1. ordered Sc$_{2}$Mg$_{0.5}$Zn$_{2.5}$ [P4/mmm]: DFT-r2SCAN formation enthalpy -0.35 eV per atom
2. ordered CdGeAs$_{1.5}$P$_{0.5}$(110) surface [C2]: DFT-r2SCAN surface energy 0.70 J m-2
3. AlInCdTe$_{4}$ [I$\bar{4}$]: r2SCAN's bands fitted to HSE06's (with spin-orbit coupling) band-gap energy of the bands employed, from HSE06 with spin-orbit coupling (SOC) 1.74 eV
4. MgV4O9 [P4/n]: Boltzmann equation in r2SCAN+U coherence fraction κ$_{C}$/κ$_{L}$ at 300 K (r2SCAN+U, BTE) 37.65 %, average frequency-normalised phonon broadening at 300 K from r2SCAN+U Boltzmann transport calculations 6.53 %
5. Ca2TeCl2 [P-3m1]: r2SCAN+rVV10 density 3.35 g/cc, formation energy ΔE$_{cp}$ relative to the most competing phases 31 meV/atom, E$_{coh}$ per atom 4.34 eV per atom
6. OsSc$_{6}$Te$_{2}$ [P$\bar{6}$2m]: DFT-r2SCAN density 5.94 g/cc, formation energy ΔE$_{cp}$ relative to the most competing phases -7 meV/atom, E$_{coh}$ per atom 4.88 eV per atom, Fermi-level density of states 0.85 per eV per atom
7. Y$_{2}$BaSe$_{3}$ [P$\bar{3}$m1]: DFT-r2SCAN formation enthalpy -2.12 eV per atom
8. Ir$_{2}$ThGe$_{2}$ [P4/nmm]: phonons alone in r2SCAN, at 300 K electronic mean free path ℓ at T = 300 K calculated with r²SCAN 2.9 nm